| crystal | symmetry | case | functional | εzz (z normal to the (0001) plane) [%] |
|---|---|---|---|---|
| FePd intermetallic | R3̄m | -2% (0001) biaxial strain | PBEsol | 1.375 |